Q: What does hybrid DFT (HSE06) give for a (100) slab of BaNiGe (Pnma) (8.8 Å film)?
A: The density of states within about 0.2 eV of the Fermi energy is 0.598 states/eV per atom.

Q: What does DFT-PBEsol give for a (11-20) slab of Ni3Ag3Sn2 (R-3m) (4.3 Å film)?
A: The density of states within about 0.2 eV of the Fermi energy is 0.736 states/eV per atom.